DFT results

Bi4Te4SeS (No. 10) was studied in HSE06+D3(BJ) (remark: doubtful: it includes the strain energy of another functional's geometry), where its E_mix (ref. Bi2Te2Se and Bi2Te2S, both R-3m) equals 2.596 meV/atom.